Relaxed structures from a DFT study of these cases:
- an O vacancy with added F near the interface of amorphous Hf0.5Zr0.5O2 on amorphous SiO2
- an O vacancy near the interface of amorphous Hf0.5Zr0.5O2 on amorphous SiO2

They can include metastable forms and reference structures, such as a clean host or a free molecule. Learned potentials proposed many of the starting structures, and made any amorphous part.

A periodic cell (FHf20O150Si35Zr20, net moment 1 μB), relaxed in r2SCAN:
226
Lattice="11 0 0 0 11 0 0 0 24.4819" pbc="T T T"
O 7.066 3.713 0.086
Hf 8.03 7.357 0.146
Si 8.018 2.393 0.213
Zr 3.292 10.758 0.261
O 0.764 8.688 0.474
O 1.212 3.296 0.563
O 7.043 1.274 0.943
Hf 4.319 7.591 0.933
O 9.325 2.815 1.113
Zr 10.622 4.667 1.174
O 6.239 7.979 1.23
O 1.579 0.267 1.299
Hf 10.795 10.3 1.28
O 9.062 8.745 1.38
O 8.698 5.88 1.519
Zr 7.29 10.11 1.488
O 3.987 0.873 1.899
O 3.391 9.251 1.935
O 9.088 0.172 2
Zr 2.245 2.137 2.095
O 0.637 5.938 2.325
O 4.223 3.348 2.505
O 3.429 6.699 2.507
Hf 5.692 1.944 2.735
O 0.247 1.615 3.019
O 7.404 3.011 3.001
O 0.237 9.115 2.968
O 5.862 10.804 2.95
Hf 9.29 1.927 3.131
Hf 7.88 4.99 3.225
O 9.825 4.163 3.251
Hf 1.682 7.659 3.3
O 7.558 9.121 3.296
O 1.706 3.606 3.444
Zr 9.363 8.259 3.416
O 5.949 5.473 3.647
Zr 3.729 10.47 3.557
Zr 3.945 5.02 3.685
O 2.578 1.046 3.971
O 8.222 0.614 4.377
Zr 0.375 5.038 4.399
O 8.356 6.647 4.352
O 10.95 7.15 4.495
O 2.743 8.789 4.577
O 5.377 1.704 4.673
O 2.2 6.024 4.67
Zr 6.724 10.097 4.882
Hf 1.147 2.034 5.022
O 10.017 2.377 5.223
O 9.259 9.098 5.325
O 4.722 10.178 5.265
O 3.899 3.896 5.387
O 7.637 4.411 5.444
O 6.176 8.164 5.493
O 4.477 6.307 5.648
O 0.32 0.199 5.656
Zr 6.527 6.204 5.735
O 1.282 3.908 5.88
Zr 9.24 0.375 6.108
O 10.179 5.337 6.117
Hf 4.162 8.381 6.211
Zr 9.833 7.352 6.319
Hf 4.481 2.206 6.396
Zr 9.054 3.648 6.63
O 2.455 1.645 6.652
Hf 2.781 5.184 6.653
O 7.328 10.659 6.739
O 8.042 6.769 7.128
O 8.414 1.838 7.224
O 0.519 8.057 7.199
Zr 0.921 10.111 7.193
O 2.858 9.729 7.385
O 3.188 7.035 7.543
O 4.906 0.569 7.591
O 5.946 2.905 7.646
O 9.876 10.304 7.775
O 3.457 3.704 7.994
O 5.129 8.746 7.966
O 0.028 3.039 8.093
O 1.28 5.516 8.092
O 5.828 5.763 8.171
Zr 6.793 0.988 8.295
Zr 1.86 2.256 8.567
O 8.791 4.238 8.572
O 0.97 0.43 8.709
Hf 1.688 7.42 8.878
Hf 7.791 6.039 9.03
Hf 4.049 10.347 9.023
Hf 5.126 4.015 9.317
Zr 10.835 4.638 9.303
O 9.791 6.515 9.313
Hf 4.913 7.371 9.409
O 3.371 1.282 9.578
O 8.452 1.131 9.726
O 3.199 8.513 9.723
O 0.447 8.926 9.691
O 6.086 10.456 9.677
Zr 10.149 10.784 9.771
O 6.943 7.604 9.887
O 3.8 5.791 10.003
O 5.981 2.216 10.125
O 6.884 4.637 10.283
O 1.414 3.552 10.371
O 1.095 6.271 10.573
Hf 7.984 2.916 10.659
O 9.075 9.28 10.737
O 9.849 3.701 10.984
Zr 10.425 7.668 11.002
O 10.916 0.925 11.14
O 4.01 3.642 11.092
Zr 7.067 9.375 11.091
O 3.899 10.58 11.346
O 5.114 8.307 11.373
Hf 4.207 1.668 11.472
Hf 2.609 5.069 11.523
Hf 0.291 2.631 11.966
O 8.973 6.63 12.015
Si 4.183 9.294 12.282
O 7.367 10.908 12.27
O 2.389 1.885 12.426
O 7.858 2.451 12.532
O 0.382 7.876 12.691
O 5.436 1.57 12.992
Si 7.002 1.21 13.149
O 1.034 4.351 13.068
O 3.487 5.92 13.078
O 7.277 8.216 13.1
O 2.935 8.692 13.112
Si 8.404 7.061 13.441
O 5.226 9.742 13.48
O 0.319 1.897 13.838
Si 1.851 1.426 13.92
O 1.982 10.856 14.098
Si 0.076 7.608 14.244
Si 6.163 8.677 14.247
O 9.647 4.164 14.35
O 7.713 5.877 14.289
O 9.472 7.806 14.419
Si 0.244 4.566 14.516
Si 4.314 6.053 14.451
O 5.358 7.316 14.507
Si 2.323 9.35 14.476
O 7.416 0.935 14.688
O 5.055 4.622 14.685
O 0.434 6.142 14.778
O 2.78 2.178 14.986
O 0.992 8.652 15.055
Si 8.401 4.748 15.233
O 7.025 9.399 15.412
O 3.417 9.314 15.665
O 7.208 3.803 15.81
O 3.444 6.325 15.813
O 0.691 3.875 15.909
Si 7.639 10.869 15.858
Si 5.594 3.915 16.052
O 9.193 10.924 16.349
O 4.943 2.454 16.353
Si 3.392 2.013 16.47
O 9.137 5.406 16.517
O 3.091 0.527 16.999
O 0.299 1.44 16.958
Si 3.361 9.958 17.146
O 6.826 0.292 17.181
Si 0.895 2.952 17.212
O 5.003 4.832 17.273
Si 4.169 6.227 17.268
O 2.497 2.935 17.462
O 5.299 7.359 17.538
Si 9.992 0.669 17.552
O 4.759 9.852 17.867
Si 8.941 5.755 18.064
O 2.352 9.108 18.079
O 9.145 1.833 18.343
O 7.615 6.569 18.287
Si 6.168 10.388 18.325
O 3.064 6.507 18.42
O 0.172 3.474 18.581
O 10.202 6.588 18.602
F 6.834 3.75 18.728
Si 6.427 7.529 18.686
O 7.011 9.043 18.664
O 10.345 10.584 18.705
O 8.79 4.397 18.951
Si 2.587 7.897 19.141
Si 9.715 3.09 19.195
O 5.977 0.276 19.639
O 1.208 7.616 19.867
Si 10.668 7.243 19.999
O 5.897 7.115 20.163
Si 9.884 10.213 20.217
O 3.639 8.369 20.297
O 9.862 8.606 20.352
O 8.414 10.768 20.574
Si 7.008 0.509 20.839
O 9.684 2.839 20.804
O 7.202 2.086 20.993
O 10.452 6.168 21.199
Si 4.718 7.545 21.19
O 10.926 10.914 21.248
Si 8.377 2.848 21.777
O 3.942 6.269 21.812
O 7.843 4.328 22.13
O 6.309 10.957 22.176
O 5.393 8.484 22.349
Si 0.44 0.332 22.714
O 1.008 1.869 22.711
O 1.046 7.494 22.677
O 5.22 4.221 22.79
Si 10.659 6.588 22.758
O 2.61 4.11 22.892
Si 3.894 5.139 22.99
O 1.734 10.273 23.032
Si 6.113 9.704 23.14
O 8.588 2.064 23.197
Si 6.71 4.633 23.26
O 9.428 7.46 23.266
Si 1.975 2.811 23.634
O 6.788 6.172 23.648
Si 1.603 8.665 23.606
O 10.783 5.352 23.81
O 10.435 0.017 23.909
O 7.495 9.323 23.898
O 3.182 8.599 23.979
O 3.095 1.805 24.25
O 3.942 5.918 24.402
O 5.254 10.224 24.436

A periodic cell (FHf20O150Si35Zr20, charge +1), relaxed in r2SCAN:
226
Lattice="11 0 0 0 11 0 0 0 24.4819" pbc="T T T"
O 7.007 3.712 0.088
Hf 7.999 7.367 0.119
Si 7.964 2.394 0.197
Zr 3.254 10.735 0.245
O 0.728 8.669 0.453
O 1.173 3.291 0.585
Hf 4.303 7.589 0.912
O 7.005 1.273 0.953
O 9.275 2.823 1.097
Zr 10.573 4.671 1.135
O 6.217 8 1.238
O 1.545 0.24 1.308
Hf 10.749 10.273 1.251
O 9.03 8.75 1.371
O 8.679 5.887 1.51
Zr 7.248 10.102 1.478
O 3.952 0.863 1.901
O 3.356 9.239 1.927
O 9.061 0.174 1.998
Zr 2.205 2.092 2.083
O 0.623 5.896 2.326
O 4.158 3.354 2.539
O 3.423 6.698 2.499
Hf 5.65 1.947 2.723
O 5.833 10.804 2.949
O 0.217 1.599 2.981
O 7.365 3.016 3.005
O 0.219 9.098 2.952
Hf 9.24 1.926 3.116
O 9.795 4.15 3.243
Hf 7.875 4.994 3.213
Hf 1.672 7.651 3.286
O 7.543 9.13 3.3
Zr 9.344 8.26 3.408
O 1.578 3.5 3.539
Zr 3.709 10.45 3.548
Zr 3.988 5.065 3.691
O 5.958 5.506 3.654
O 2.533 1.006 3.965
O 8.2 0.621 4.38
Zr 0.339 5.036 4.382
O 8.362 6.642 4.352
O 10.949 7.147 4.485
O 2.196 5.989 4.647
O 2.744 8.761 4.571
O 5.353 1.704 4.665
Zr 6.704 10.107 4.878
Hf 1.13 1.983 5.048
O 10.019 2.363 5.214
O 9.256 9.095 5.325
O 4.702 10.182 5.268
O 3.878 3.893 5.379
O 7.633 4.416 5.454
O 6.173 8.171 5.5
O 4.48 6.306 5.644
O 0.313 0.157 5.664
Zr 6.548 6.212 5.76
O 1.295 3.908 5.891
Zr 9.235 0.353 6.105
O 10.192 5.322 6.106
Hf 4.166 8.389 6.214
Zr 9.854 7.357 6.31
Hf 4.481 2.213 6.393
Zr 9.051 3.639 6.632
O 2.458 1.65 6.655
Hf 2.818 5.205 6.657
O 7.321 10.661 6.737
O 8.071 6.774 7.129
O 8.435 1.826 7.233
O 0.537 8.05 7.189
Zr 0.911 10.104 7.235
O 2.852 9.723 7.407
O 4.912 0.574 7.593
O 5.96 2.902 7.64
O 3.234 7.034 7.566
O 9.864 10.302 7.789
O 0.07 3.093 7.997
O 3.479 3.712 7.988
O 5.141 8.762 7.966
O 1.305 5.53 8.069
O 5.865 5.769 8.154
Zr 6.804 0.994 8.304
Zr 1.889 2.264 8.588
O 8.825 4.246 8.567
O 0.944 0.475 8.711
Hf 1.714 7.429 8.881
Hf 7.822 6.05 9.039
Hf 4.072 10.335 9.036
Hf 5.152 4.022 9.32
Zr 10.86 4.661 9.299
O 9.83 6.526 9.297
Hf 4.943 7.372 9.409
O 3.39 1.274 9.565
O 8.468 1.15 9.732
O 3.225 8.506 9.735
O 0.477 8.947 9.662
O 6.107 10.465 9.676
Zr 10.145 10.817 9.786
O 6.972 7.623 9.868
O 3.853 5.788 10.022
O 6.003 2.223 10.122
O 6.908 4.646 10.28
O 1.425 3.558 10.35
O 1.133 6.268 10.556
Hf 7.999 2.923 10.684
O 9.105 9.301 10.753
O 9.868 3.718 10.97
Zr 10.455 7.687 10.989
O 10.924 0.958 11.144
O 4.022 3.626 11.069
Zr 7.09 9.381 11.105
O 3.918 10.574 11.346
O 5.144 8.31 11.364
Hf 4.224 1.658 11.481
Hf 2.667 5.061 11.556
Hf 0.307 2.657 11.984
O 8.975 6.668 11.963
Si 4.205 9.283 12.283
O 7.36 10.934 12.258
O 2.405 1.913 12.406
O 7.876 2.457 12.552
O 0.424 7.836 12.669
O 5.444 1.589 12.997
O 1.098 4.374 13.075
O 3.644 5.785 13.121
O 7.282 8.231 13.092
O 2.962 8.651 13.1
Si 7.007 1.221 13.174
Si 8.425 7.083 13.404
O 5.239 9.73 13.486
O 0.347 1.882 13.83
Si 1.888 1.433 13.908
O 2.082 10.863 14.03
O 7.754 5.89 14.239
Si 0.098 7.625 14.23
O 9.711 4.2 14.273
Si 6.179 8.671 14.264
O 9.495 7.829 14.373
Si 0.295 4.597 14.524
Si 4.377 6.027 14.542
O 5.396 7.305 14.546
Si 2.352 9.351 14.452
O 7.409 0.899 14.698
O 0.462 6.173 14.797
O 2.79 2.213 14.969
O 5.141 4.655 15.021
O 0.985 8.711 15.01
Si 8.423 4.716 15.14
O 7.045 9.377 15.428
O 7.198 3.7 15.473
O 3.418 9.289 15.658
O 3.372 6.352 15.787
O 0.691 3.888 15.915
Si 7.647 10.85 15.882
O 4.928 2.389 16.396
Si 5.722 3.825 16.423
O 9.198 10.932 16.354
Si 3.375 2.012 16.467
O 9.051 5.278 16.524
O 3.023 0.516 16.937
O 0.275 1.454 16.957
Si 3.324 9.963 17.127
O 6.838 0.251 17.212
Si 0.876 2.958 17.227
Si 3.98 6.217 17.297
O 4.687 4.769 17.396
O 2.475 2.919 17.467
Si 9.973 0.692 17.568
O 5.144 7.316 17.579
F 6.688 3.614 17.715
O 4.719 9.862 17.851
Si 8.842 5.703 18.07
O 2.291 9.156 18.064
O 7.458 6.465 18.199
O 9.131 1.862 18.349
Si 6.137 10.35 18.333
O 2.843 6.541 18.396
O 0.164 3.484 18.592
O 10.041 6.67 18.556
Si 6.329 7.469 18.673
O 6.938 8.975 18.658
O 10.308 10.597 18.718
O 8.781 4.423 19.033
Si 2.461 7.945 19.134
Si 9.696 3.126 19.21
O 5.932 0.237 19.647
O 1.061 7.738 19.844
Si 10.537 7.289 19.959
O 5.822 7.078 20.168
Si 9.824 10.232 20.222
O 3.55 8.352 20.284
O 9.72 8.629 20.37
O 8.374 10.829 20.584
Si 6.956 0.545 20.831
O 9.661 2.821 20.821
O 7.14 2.132 20.951
O 10.389 6.191 21.158
Si 4.645 7.549 21.175
O 10.894 10.896 21.253
Si 8.334 2.856 21.757
O 3.874 6.288 21.836
O 7.816 4.337 22.143
O 6.276 0.004 22.19
O 5.339 8.516 22.312
Si 0.407 0.332 22.706
O 0.979 1.867 22.721
Si 10.626 6.584 22.715
O 1.018 7.481 22.651
O 5.182 4.232 22.773
O 2.574 4.108 22.912
Si 3.854 5.142 22.993
O 1.704 10.271 23.038
Si 6.072 9.721 23.112
O 8.512 2.053 23.18
Si 6.668 4.636 23.256
O 9.406 7.456 23.262
Si 1.936 2.811 23.646
Si 1.57 8.649 23.584
O 6.742 6.175 23.661
O 10.752 5.345 23.775
O 10.402 0.023 23.906
O 7.451 9.322 23.88
O 3.148 8.588 23.969
O 3.044 1.803 24.287
O 3.918 5.906 24.415
O 5.215 10.219 24.428

A periodic cell (FHf20O150Si35Zr20, charge +1), relaxed in r2SCAN:
226
Lattice="11 0 0 0 11 0 0 0 24.4819" pbc="T T T"
O 7.005 3.683 0.071
Hf 7.978 7.36 0.128
Si 7.985 2.382 0.154
Zr 3.226 10.768 0.238
O 0.676 8.677 0.451
O 1.147 3.317 0.615
O 7.03 1.261 0.926
Hf 4.276 7.629 0.894
O 9.283 2.816 1.074
Zr 10.549 4.703 1.126
O 6.196 8.01 1.234
O 1.52 0.262 1.307
Hf 10.734 10.282 1.26
O 9.014 8.738 1.398
O 8.661 5.874 1.492
Zr 7.253 10.116 1.496
O 3.935 0.888 1.895
O 3.336 9.267 1.924
O 9.06 0.176 2.03
Zr 2.19 2.117 2.096
O 0.598 5.927 2.331
O 4.154 3.376 2.532
O 3.414 6.732 2.497
Hf 5.645 1.969 2.714
O 5.826 10.836 2.95
O 0.214 1.627 3.009
O 7.362 3.029 2.989
O 0.215 9.121 2.967
Hf 9.241 1.948 3.116
O 9.787 4.168 3.235
Hf 7.86 5.005 3.205
Hf 1.666 7.673 3.298
O 7.538 9.165 3.332
Zr 9.341 8.296 3.45
O 1.59 3.54 3.543
Zr 3.698 10.476 3.545
O 5.946 5.529 3.638
Zr 3.975 5.089 3.678
O 2.53 1.036 3.974
O 8.344 6.663 4.341
O 8.204 0.656 4.401
Zr 0.327 5.061 4.384
O 10.941 7.17 4.514
O 2.191 6.02 4.648
O 2.744 8.79 4.573
O 5.36 1.743 4.663
Zr 6.695 10.161 4.893
Hf 1.125 2.025 5.056
O 10.012 2.413 5.234
O 4.694 10.225 5.268
O 3.885 3.929 5.379
O 7.609 4.437 5.44
O 9.26 9.109 5.373
O 6.175 8.219 5.516
O 4.485 6.348 5.643
O 0.306 0.205 5.679
Zr 6.551 6.258 5.739
O 1.298 3.944 5.891
Zr 9.231 0.398 6.132
O 10.179 5.34 6.114
Hf 4.165 8.435 6.217
Hf 4.491 2.255 6.397
Zr 9.857 7.372 6.361
Zr 9.016 3.685 6.638
O 2.462 1.689 6.668
Hf 2.826 5.24 6.651
O 7.318 10.709 6.755
O 8.054 6.773 7.14
O 0.552 8.107 7.197
Zr 0.918 10.161 7.247
O 8.438 1.868 7.262
O 2.856 9.772 7.393
O 4.907 0.624 7.6
O 3.26 7.062 7.586
O 5.964 2.946 7.659
O 9.879 10.365 7.822
O 0.086 3.107 8.039
O 3.485 3.759 8
O 1.305 5.563 8.036
O 5.134 8.827 7.968
O 5.859 5.799 8.209
Zr 6.798 1.041 8.321
Zr 1.907 2.304 8.598
O 8.83 4.291 8.584
O 0.986 0.495 8.76
Hf 1.708 7.46 8.864
Hf 4.058 10.393 9.041
Hf 7.827 6.092 9.089
O 9.866 6.599 9.2
Zr 10.868 4.689 9.29
Hf 5.151 4.064 9.35
Hf 4.921 7.418 9.385
O 3.412 1.349 9.601
O 3.198 8.564 9.718
O 0.474 8.972 9.698
O 6.09 10.527 9.683
O 8.466 1.174 9.763
O 6.95 7.698 9.824
Zr 10.163 10.852 9.824
O 3.83 5.843 10.059
O 6.004 2.27 10.155
O 6.914 4.676 10.308
O 1.436 3.601 10.389
O 1.114 6.268 10.497
Hf 8.008 2.951 10.711
O 9.113 9.326 10.777
O 9.878 3.752 10.983
Zr 10.441 7.688 10.95
O 4.029 3.694 11.128
Zr 7.08 9.42 11.073
O 10.918 0.986 11.204
O 5.111 8.362 11.328
O 3.915 10.637 11.361
Hf 4.233 1.716 11.521
Hf 2.645 5.13 11.563
O 8.859 6.6 11.722
Hf 0.32 2.705 12.008
Si 4.175 9.319 12.266
O 7.366 10.909 12.307
O 2.414 1.976 12.475
O 7.907 2.449 12.573
O 0.447 7.534 12.626
O 5.474 1.599 13.025
O 7.222 8.146 12.966
O 2.884 8.715 13.026
Si 7.036 1.215 13.197
O 0.976 4.407 13.17
O 3.488 5.909 13.181
Si 8.328 6.943 13.195
O 5.209 9.699 13.492
O 0.341 1.964 13.887
Si 1.864 1.458 13.953
O 7.652 5.713 13.982
O 1.949 10.877 14.008
Si 0.048 7.49 14.181
O 9.431 7.643 14.16
Si 6.194 8.627 14.19
Si 2.227 9.359 14.382
Si 4.347 6.031 14.546
O 5.412 7.277 14.54
O 9.649 4.238 14.627
O 7.447 0.917 14.731
Si 0.261 4.574 14.669
O 5.057 4.585 14.774
O 0.841 8.705 14.87
O 0.448 6.154 14.974
O 2.821 2.099 15.06
Si 8.311 4.922 15.246
O 7.147 9.325 15.284
O 3.277 9.262 15.594
Si 7.761 10.762 15.803
O 7.233 3.917 15.934
O 0.761 3.837 16.024
O 3.563 6.325 15.955
Si 5.61 3.864 16.13
O 9.343 10.778 16.196
O 5.027 2.365 16.355
O 8.723 6.055 16.358
Si 3.478 1.927 16.528
O 0.423 1.3 16.904
O 3.293 0.434 17.067
Si 3.461 9.848 17.082
O 7.024 0.057 17.2
Si 0.942 2.821 17.269
Si 10.059 0.566 17.433
O 4.961 4.648 17.404
Si 4.281 6.122 17.407
O 2.548 2.812 17.533
O 4.95 9.552 17.55
O 5.578 7.051 17.688
Si 9.087 5.994 17.925
O 9.112 1.722 18.04
O 9.53 4.449 18.136
O 2.483 9.089 18.113
Si 6.248 10.144 18.256
O 10.302 6.906 18.442
O 3.194 6.511 18.541
O 0.145 3.159 18.671
O 10.349 10.556 18.67
O 7.09 8.848 18.77
O 7.833 6.326 18.853
Si 6.576 7.314 18.925
Si 9.267 3.047 18.97
F 7.659 3.407 18.989
Si 2.674 7.91 19.207
O 5.899 0.084 19.514
O 1.272 7.666 19.905
Si 10.71 7.356 19.953
Si 9.847 10.276 20.186
O 5.912 7.024 20.37
O 3.714 8.404 20.368
O 9.896 8.679 20.402
O 8.353 10.81 20.478
O 9.416 2.854 20.61
Si 6.878 0.408 20.748
O 6.951 1.976 21.04
O 10.421 6.22 21.094
O 10.835 0.02 21.236
Si 4.685 7.498 21.303
Si 8.181 2.815 21.668
O 3.809 6.252 21.839
O 6.192 10.762 22.05
O 7.651 4.292 22.058
O 0.963 7.519 22.646
O 5.32 8.345 22.553
Si 0.338 0.374 22.716
Si 10.588 6.592 22.678
O 0.901 1.908 22.755
O 2.494 4.13 22.926
O 5.098 4.216 22.852
Si 3.78 5.141 23.028
O 1.633 10.305 23.027
O 8.512 2.082 23.116
O 9.337 7.432 23.21
Si 6.052 9.655 23.169
Si 6.609 4.609 23.261
Si 1.512 8.688 23.58
Si 1.879 2.832 23.666
O 6.731 6.136 23.694
O 10.724 5.361 23.751
O 10.342 0.03 23.914
O 7.458 9.345 23.918
O 3.089 8.643 23.97
O 3.004 1.826 24.279
O 3.841 5.942 24.427
O 5.196 10.248 24.436

A periodic cell (FHf20O150Si35Zr20, charge +2, net moment 1 μB), relaxed in r2SCAN:
226
Lattice="11 0 0 0 11 0 0 0 24.4819" pbc="T T T"
O 7.04 3.722 0.086
Hf 8.001 7.377 0.111
Si 7.991 2.4 0.182
Zr 3.263 10.763 0.249
O 0.748 8.692 0.484
O 1.184 3.318 0.61
O 7.023 1.286 0.948
Hf 4.302 7.603 0.918
O 9.296 2.82 1.101
Zr 10.565 4.681 1.134
O 6.215 8.01 1.237
O 1.555 0.276 1.313
Hf 10.766 10.301 1.261
O 9.034 8.75 1.386
O 8.674 5.883 1.502
Zr 7.253 10.107 1.476
O 3.958 0.884 1.911
O 9.061 0.169 2.018
O 3.359 9.26 1.952
Zr 2.218 2.122 2.09
O 0.611 5.918 2.345
O 4.169 3.373 2.508
O 3.398 6.714 2.509
Hf 5.66 1.968 2.681
O 0.216 1.624 3.024
O 7.372 3.026 3.002
O 0.218 9.134 2.978
O 5.834 10.821 2.967
Hf 9.243 1.924 3.112
Hf 7.856 5.005 3.19
O 9.786 4.161 3.253
Hf 1.673 7.696 3.304
O 7.525 9.134 3.305
Zr 9.335 8.29 3.413
O 1.679 3.581 3.603
O 5.931 5.503 3.65
Zr 3.73 10.475 3.557
Zr 3.941 5.065 3.663
O 2.529 1.01 3.961
Zr 0.322 5.075 4.345
O 8.343 6.651 4.341
O 8.188 0.623 4.402
O 10.934 7.18 4.49
O 5.34 1.744 4.633
O 2.765 8.784 4.593
O 2.18 6.019 4.694
Zr 6.705 10.121 4.88
Hf 1.081 1.937 5.008
O 9.991 2.349 5.223
O 4.698 10.246 5.329
O 3.901 3.942 5.398
O 9.208 9.111 5.354
O 7.598 4.42 5.461
O 6.159 8.205 5.519
O 4.47 6.357 5.648
O 0.293 0.146 5.691
Zr 6.534 6.228 5.727
O 1.291 3.882 5.87
Zr 9.214 0.365 6.128
O 10.193 5.321 6.083
Hf 4.163 8.422 6.232
Hf 4.457 2.25 6.325
Zr 9.836 7.361 6.309
O 2.467 1.647 6.615
Zr 9.037 3.65 6.603
Hf 2.847 5.263 6.663
O 7.254 10.707 6.778
O 8.054 6.769 7.115
O 0.517 8.071 7.188
O 8.435 1.843 7.261
Zr 0.89 10.117 7.28
O 2.822 9.697 7.469
O 4.842 0.543 7.621
O 3.266 7.043 7.613
O 5.906 2.819 7.666
O 9.85 10.336 7.82
O 0.135 3.121 7.89
O 3.47 3.73 7.978
O 1.295 5.555 8.022
O 5.132 8.784 8.011
O 5.855 5.744 8.151
Zr 6.843 1.003 8.368
Zr 1.903 2.27 8.54
O 8.849 4.243 8.548
O 0.962 0.496 8.769
Hf 1.684 7.433 8.87
Hf 7.822 6.042 9.023
Hf 4.05 10.239 9.122
Hf 5.137 4.007 9.34
Zr 10.867 4.653 9.264
O 9.834 6.519 9.276
Hf 4.936 7.325 9.405
O 3.524 1.26 9.462
O 0.46 8.947 9.672
O 6.103 10.476 9.717
O 8.468 1.162 9.75
O 3.197 8.45 9.783
Zr 10.137 10.784 9.834
O 6.962 7.6 9.866
O 3.866 5.741 10.027
O 6.02 2.227 10.155
O 1.427 3.508 10.296
O 6.912 4.639 10.268
O 1.117 6.235 10.527
Hf 8.015 2.943 10.709
O 9.084 9.256 10.753
O 9.898 3.7 10.943
Zr 10.434 7.652 11.003
O 4.008 3.599 11.088
Zr 7.076 9.353 11.137
O 10.88 0.894 11.217
O 5.127 8.302 11.341
O 3.876 10.559 11.339
Hf 4.268 1.641 11.481
Hf 2.631 5.051 11.551
Hf 0.33 2.62 11.967
O 8.971 6.609 11.966
Si 4.188 9.263 12.279
O 7.429 10.915 12.263
O 2.418 1.863 12.385
O 7.887 2.465 12.567
O 0.415 7.811 12.666
O 5.477 1.548 12.986
O 1.074 4.349 13.04
O 3.528 5.893 13.079
O 7.29 8.182 13.091
O 2.953 8.654 13.104
Si 7.052 1.197 13.168
Si 8.415 7.013 13.415
O 5.269 9.718 13.434
O 0.371 1.907 13.83
Si 1.897 1.41 13.903
O 2.018 10.836 14.043
O 7.725 5.821 14.245
Si 0.102 7.574 14.232
O 9.689 4.162 14.332
Si 6.187 8.659 14.251
O 9.495 7.75 14.377
Si 0.287 4.548 14.518
Si 4.349 6.028 14.465
O 5.374 7.304 14.511
Si 2.336 9.335 14.463
O 7.44 0.919 14.701
O 5.096 4.597 14.679
O 0.498 6.123 14.769
O 2.845 2.153 14.952
O 0.99 8.655 15.02
Si 8.439 4.734 15.23
O 7.051 9.388 15.4
O 3.436 9.29 15.639
O 7.255 3.774 15.82
O 3.476 6.272 15.825
O 0.736 3.846 15.893
Si 7.677 10.849 15.875
Si 5.639 3.867 16.03
O 4.978 2.422 16.343
O 9.232 10.904 16.343
Si 3.421 1.984 16.459
O 9.156 5.43 16.493
O 3.099 0.497 16.965
O 0.33 1.421 16.953
Si 3.381 9.93 17.128
O 6.865 0.27 17.194
Si 0.923 2.933 17.215
O 5.06 4.813 17.253
Si 4.171 6.2 17.298
O 2.53 2.916 17.441
Si 10.023 0.657 17.556
O 5.275 7.341 17.584
O 4.786 9.838 17.829
O 2.374 9.065 18.045
Si 8.928 5.721 18.063
O 9.171 1.815 18.338
O 7.58 6.518 18.261
Si 6.186 10.361 18.325
O 3.044 6.455 18.426
O 0.191 3.467 18.566
O 10.162 6.603 18.596
Si 6.436 7.505 18.707
O 7.027 9.016 18.66
O 10.364 10.569 18.71
O 8.75 4.351 18.882
Si 2.581 7.866 19.127
Si 9.715 3.107 19.166
F 5.526 4.132 19.174
O 5.969 0.241 19.641
O 1.195 7.615 19.85
Si 10.65 7.252 19.98
O 5.925 7.131 20.203
Si 9.882 10.219 20.218
O 3.638 8.349 20.274
O 9.862 8.614 20.376
O 8.414 10.782 20.576
Si 7.006 0.526 20.821
O 9.682 2.867 20.788
O 7.195 2.113 20.931
O 10.44 6.174 21.188
Si 4.716 7.556 21.19
O 10.918 10.93 21.256
Si 8.364 2.87 21.736
O 3.933 6.295 21.84
O 7.819 4.341 22.124
O 6.317 0.007 22.186
O 5.36 8.523 22.355
Si 0.415 0.357 22.716
O 0.982 1.893 22.748
Si 10.648 6.601 22.733
O 1.033 7.507 22.677
O 5.191 4.222 22.8
O 2.58 4.137 22.927
Si 3.876 5.154 22.997
Si 6.09 9.744 23.125
O 1.712 10.297 23.058
O 8.551 2.076 23.168
Si 6.684 4.637 23.248
O 9.421 7.468 23.27
Si 1.58 8.677 23.605
Si 1.946 2.841 23.66
O 6.76 6.177 23.654
O 10.768 5.363 23.797
O 10.408 0.035 23.915
O 7.467 9.342 23.901
O 3.16 8.62 23.988
O 3.054 1.836 24.308
O 3.933 5.925 24.421
O 5.233 10.258 24.438
